Simulation summary

amorphous SiO2 with 4.1 OH per nm², full inhibitor layer of butanethiol (bound by BuSH + OH* → C4H9S* + H2O), 1.45 nm² cell, 3.4 molecules per nm²; ωB97M-V//r2SCAN+rVV10 (remark: r2SCAN+rVV10 missed its lab check on layers' densities and losses; one patch of a glass that a learned potential made; the full layer is unfavourable at 200 °C and 100 Pa; the slab has a lower form; this layer may not form); mean reaction energy per molecule: 0.29 eV; reaction energy for refilling the vacancy left by the most weakly bound molecule: 0.57 eV
uncovered TiN(100) compared with amorphous SiO2 having an OH density of 4.1 nm⁻², initial uptake of MoCl5 after the inhibitor (tert-butyl)(dimethylamino)dimethylsilane (100 Pa; a full layer wherever it stays), precursor at 10 Pa; transition-state theory on optB88-vdW//r2SCAN+rVV10 (no better than guessing on published processes) (remark: r2SCAN+rVV10 missed its lab check on sticking probabilities; first steps on ideal surfaces, not a film's selectivity; one patch of a glass that a learned potential made; the slab has a lower form; this approach missed its lab check on selectivity); log₁₀ of the uptake-rate ratio of TiN(100) to SiO2 at 250 °C: 11.0
second transition state in the aqueous cleavage of the W-O bond of WO2(OH)-OWO2OH (a cluster model of WO3) by acetic acid, 3 further explicit waters, etchant at 1 mol/L, a path on which the metal first binds the new group; at this point: H transfer; B3LYP-D4/C-PCM; W(central)–O(leaving) bond length: 2.164 Å; imaginary frequency (absolute value): 778 1/cm
bare monoclinic HfO2(-111), ordered monolayer of the thiol C11H22S (R-SH → RS* + H*, R = undec-10-enyl, H* on a surface anion); rev-vdW-DF2 (remark: this kind of calculation missed its lab check; at one density or more, protons moved, so the layer isn't quite the equation's product); grafting density that minimizes the energy per molecule (candidates 2.29 and 4.58): 2.29 molecules/nm²
carbon–rhodium neutral-atom pair in isolation, lowest electronic state found, positive if the Rh end is positive; scalar-relativistic r2SCAN; μ(R = 1 Å): -1.21 D; μ(R = 1.1 Å): -0.74 D; μ(R = 1.2 Å): -0.25 D; μ(R = 1.3 Å): 0.24 D; μ(R = 1.4 Å): 0.71 D
bare Ru(0001), pentakis(dimethylamido)tantalum adsorbed on a full inhibitor layer of aniline (bound by aniline → C6H6N* + ½ H2; 1.9 per nm²), less one molecule per cell,, 1.57 nm² cell; r2SCAN+rVV10; minimum interatomic distance between H of the adsorbed molecule and Ru of the substrate surface: 2.16 Å; z-position of the precursor Ta relative to the top heavy atom of the undisturbed layer: 2.7 Å; total Bader charge of the adsorbed molecule: 0.00 e
WC (P-6m2, No. 187), suspended (11-20)-oriented film, 0.73 nm in thickness,, 5 atomic layers, 300 K, current along [0001], by projection on atomic spheres; DFT-r2SCAN (remark: magnetic here, unlike the bulk, perhaps spuriously; functionals differ widely on its moments); proportion of the total ballistic conductance G_bal on the W and C atoms of plane 1 from the top: 28.2 %; proportion of the total ballistic conductance G_bal on the W and C atoms of plane 2 from the top: 14.4 %; proportion of the total ballistic conductance G_bal on the W and C atoms of plane 3 from the top: 14.7 %; proportion of the total ballistic conductance G_bal on the W and C atoms of plane 4 from the top: 14.5 %; proportion of the total ballistic conductance G_bal on the W and C atoms of plane 5 from the top: 28.2 %
Ir (Fm-3m, No. 225), C(i); DFT-PBEsol (remark: not checked against measurements); defect formation energy relative to the lowest-energy C site: 0.00 eV
clean Co(0001) surface, reaction Ru(C6H6)(chd) → C12H13Ru* + H* (by C-H scission; Ru(C6H6)(chd) = (benzene)(1,3-cyclohexadiene)ruthenium), 0.84 nm² cell, gas at 10 Pa; transition-state theory on r2SCAN+rVV10 (remark: this method missed its lab check on sticking probabilities; a higher saddle may lie on the way; crowded by its periodic images; the adsorbed molecule has a nearly broken bond); Arrhenius Ea of the reaction from the adsorbed state at 250 °C: 1.15 eV; log₁₀ of the Arrhenius prefactor for the surface reaction starting from the adsorbed state, in s⁻¹, at 250 °C: 12.9; log10(k/s⁻¹) from the adsorbed state at 250 °C: 1.8
amorphous InGaZnO4, O atom (neighbours Ga at 1.98 Å (which has 5 O), Zn at 2.01 Å (4 O), In at 2.11 Å (5 O), In at 2.53 Å (6 O); 2.36 Å from the defect) at interstitial H (charge 0; as H on metal; nearest metals Zn at 1.7 Å, Ga at 2.4 Å, In at 2.7 Å, Zn at 2.8 Å and Ga at 2.9 Å); HSE06 on r2SCAN geometries (remark: a learned potential made the glass; the structure isn't a minimum in HSE06; this form is never the stable one in HSE06); ¹⁷O isotropic hyperfine coupling constant: -62.0 MHz; ¹⁷O hyperfine coupling Axx (smallest-magnitude principal value): -34.0 MHz; intermediate-magnitude principal value of the ¹⁷O hyperfine tensor: -34.0 MHz; ¹⁷O hyperfine coupling Azz (largest-magnitude principal value): -117 MHz
rutile cell of 8 TiO2 formula units in which zirconium replaces 1 of the titanium atoms, (001) film at +2% biaxial strain, space group P1, the ideal rutile cell's axes a ≤ b; DFT-PBEsol (remark: not checked against measurements); a-axis lattice constant: 4.727 Å; unit-cell edge length b: 4.727 Å; cell length c: 2.951 Å; Vf.u.: 32.96 Å^3; maximum lattice angle deviation from 90°: 0.8 °
iron–arsenic neutral-atom pair in isolation, lowest electronic state found, head-on collision, by centre-of-mass energy; scalar-relativistic MP2 (remark: not checked against measurements); classical turning point at 1 eV: 1.809 Å; classical turning point at 3 eV: 1.671 Å; classical turning point at 10 eV: 1.478 Å; classical turning point at 30 eV: 1.248 Å; classical turning point at 300 eV: 0.782 Å; classical turning point at 1000 eV: 0.550 Å
dissociation of CuF(OH)⁻ into Cu(OH)⁻ and F in the gas phase; ωB97M-V//ωB97X-D3(BJ) (remark: not checked against measurements; the double hybrid and the other functionals disagree); energy change on dissociation at 0 K: 5.93 eV
PtSi(011) surface step from PtF6* + H* to PtF5* + HF* (terminating layer Si, crystal axes b < a < c); rev-vdW-DF2 (remark: this method puts whole depositions too far uphill); surface reaction energy ΔE, each adsorbate in its own cell: -0.28 eV
Zn–O scission by HF2⁻(aq) in a cluster model of In, Ga, Zn or Sn oxide such as IGZO or ITO (Zn(OH)(H2O)2–OGa(OH)2(H2O)), 3 further explicit waters, etchant at 1 mol/L, a path on which the metal first binds the new group; PBE0-D3(BJ)/SMD//B3LYP-D4 (remark: this method missed its lab check; includes the metal's uptake of water; the metal may hold too few waters; forms with a further bridge, which can be much lower, were left out); relative Gibbs energy of the pre-reactive complex (25 °C, separated reactants as zero): -15.5 kJ/mol; relative Gibbs energy of TS1 (Zn-F formation, 25 °C, separated reactants taken as zero): -0.8 kJ/mol; Gibbs energy change at 25 °C from the separated reactants to the first intermediate (bond uncleaved, metal bearing a new group other than water): -23.3 kJ/mol; free energy of the second transition state (formation of the Zn–F bond) relative to the isolated reactants at 25 °C: -2.4 kJ/mol; Gibbs free energy of the second intermediate (bond intact, new non-water ligand on the metal) relative to the separated reactants at 25 °C: -19.2 kJ/mol; TS3 free energy vs. free reactants (Zn-O bond rupture, 25 °C): -3.6 kJ/mol
formation of MoO* and OH* from MoO(OH)* on (10-11)-oriented hexagonal MoSi2 with a terminating Si layer; harmonic transition-state theory on r2SCAN+rVV10//rev-vdW-DF2 (remark: the same calculation in rev-vdW-DF2 missed its lab check on barriers; the barrier may be far too high, as the path may not begin at the reactant's lowest pose); log10(kf/s⁻¹) at 200 °C: 1.9; log10(kf/s⁻¹) at 300 °C: 3.9; log10(kf/s⁻¹) at 400 °C: 5.3; common logarithm of the rate constant of the back reaction in s⁻¹ per site, at 300 °C and unit coverages: 5.8
the reaction CHOH* → COH* + H* on Co/Si-terminated CoSi2(110); RPBE//rev-vdW-DF2; activation barrier relative to the adsorbed reactant: 1.07 eV
transition state of the gas-phase reaction Hf(CH3)2Cp2 + SiF(OH)(OSiH3)2 → Hf(OSiF(OSiH3)2)(CH3)Cp2 + CH4, singlet path; second reactant: a molecular model of a silanol beside a fluoride; surface modeled: silica; ωB97X-D3(BJ); bond-breaking Hf···C distance: 2.49 Å; Mayer bond order of the breaking Hf–C bond: 0.76; bond-breaking H···O distance: 1.04 Å; Mayer bond order of the breaking H–O bond: 0.62; bond-forming Hf···O distance: 2.34 Å; Mayer bond order of the developing hafnium–oxygen bond: 0.33
aqueous-phase conversion of [Al(H2O)6]³⁺ to [Al(C2H3O3)(H2O)4]²⁺ by uptake of C2H3O3⁻ and loss of 2 H2O, ligand, in any protonation state: glycolate; ωB97M-V/SMD//B3LYP-D4 with no outer waters (remark: this method missed its lab check; the method's mean absolute error on like measurements is 8.1 log units); log K for binding at 25 °C: 11.8; standard Gibbs free energy of reaction at 25 °C: -67.2 kJ/mol
subsurface interstitial Cl under the Cu(111) surface, 2.0 Cl atoms/nm², most stable site 2.15 to 4.3 Å deep; r2SCAN+rVV10 on rescaled rev-vdW-DF2 geometries (remark: the same calculation in rev-vdW-DF2 missed its lab check on pure metals; a whole plane shifted sideways, so it may depend on the slab's size; metastable, as a structure with a displaced host atom lies lower); solution energy E_sol of Cl relative to HCl(g) − ½ H2(g) (E_sol < 0 exothermic): 4.07 eV; relative energy (on-surface chlorine taken as zero): 5.41 eV
scission of SiH2I* into SiHI* and H* on Si-terminated MnP-type RhSi(011) (cell axes ordered b < a < c); r2SCAN+rVV10//rev-vdW-DF2 (remark: the same calculation in rev-vdW-DF2 missed its lab check); activation barrier relative to the adsorbed reactant: 0.44 eV
the gas-phase ligand exchange RuOF4 + SiH3N(CH3)2 → RuO(N(CH3)2)F3 + SiH3F; ωB97X-D3(BJ); Ru-N bond length in the first product (bond formed by the reaction): 1.82 Å; MBO(Ru–N) for the new bond in the first product: 1.20; net atomic charge of Ru in the first product by Hirshfeld partitioning: 0.90 e; d(Si–F) of the new bond in the second product: 1.61 Å; Si–F Mayer bond order in the second product (new bond): 1.06; charge on the silicon centre in the second product by Hirshfeld partitioning: 0.43 e
gas-phase ion-pair formation e⁻ + Al(EtCp)Me → AlMe⁺ + EtCp⁻ + e⁻; ωB97M-V//ωB97X-D3(BJ) (remark: not checked against measurements); thermochemical reaction threshold ΔE(0 K): 7.93 eV
SiH(NMe2)3 adsorbed on Si(100)-(2×1), with one NH2 and one H on each dimer, and every NH2 on the same side of the row, coverage 0.85 per nm², intact; HSE06-D3//r2SCAN+rVV10 (remark: not checked against measurements); adsorption energy E_ads (negative = exothermic): -0.69 eV
Ba3Pb5 (Cmcm, No. 63), r2SCAN structure, axes b < a < c; DFT-HSE06; mean Fermi velocity vF: 4.25 ×10⁵ m/s
gas-phase ligand exchange between MoOCl4 and AlH(CH3)2 to form MoH(O)Cl3 and Al(CH3)2Cl; PBE0-D3(BJ)//ωB97X-D3(BJ) (remark: not checked against measurements); ΔH of reaction at 298 K: -119.1 kJ/mol
clean W(110) surface, N atom (bonded to O, and to 3 W of the surface) of intact adsorbed NO, coverage 0.88 per nm²; r2SCAN+rVV10 (remark: at best metastable, as a reacted form is lower); d(N–O): 1.44 Å; shortest adsorbate–surface N–W distance: 2.02 Å; length of the longest bond from nitrogen to surface tungsten: 2.22 Å; height relative to the topmost heavy atom of the surface before adsorption: 1.3 Å
yttrium–barium neutral-atom pair in isolation, lowest electronic state found, spin-unrestricted; scalar-relativistic CCSD(T) (remark: less sure, as one determinant describes the pair poorly; unlike r2SCAN's); number of excess majority-spin electrons at a distance of 2.2 Å: 1; number of excess majority-spin electrons at a distance of 2.4 Å: 1
fcc Au(111) capped by fcc Ir(111), listed from the bottom up, matched at 12:13 surface cells, strained by up to 1.5%, each crystal's close-packed rows turned from the last one's by 16°; LAK + Landauer transport (remark: the same calculation in r2SCAN missed its lab check; an idealized interface); areal resistance: 0.678 fΩ m²; average electron reflection coefficient, incident from the bottom Au: 23.0 %; average electron reflection coefficient, incident from the top Ir: 64.5 %; Landauer conductance per unit cross-sectional area: 0.6451 ×10¹⁵ S/m²
periodic (001) heterostructure of rutile-structured TiO2 and GeO2, 3 and 1 cation planes in turn, stress-free; r2SCAN+rVV10 (remark: not checked against measurements); relative energy vs. 0.75 rutile TiO2 + 0.25 rutile GeO2: 62.7 meV per formula unit
initially bare NiAl(110), after adsorbing 17.3 O per nm², 0.92 nm² cell; r2SCAN+rVV10 (remark: a rebuilt layer, which a real surface needn't reach; r2SCAN+rVV10's magnetism here may be an artefact); Q_Bader (mean) of added O bound to 2 Al: -1.68 e; mean bonded O-Al interatomic distance, added O attached to 2 Al: 1.653 Å
gas-phase reaction In(NMe2)3 + H2O → In(NMe2)2(OH) + HNMe2; PBE0-D3(BJ) (remark: not checked against measurements); enthalpy change of the reaction at 298 K: -25.6 kJ/mol; reaction entropy at 298 K and 1 bar: 39 J/(mol K)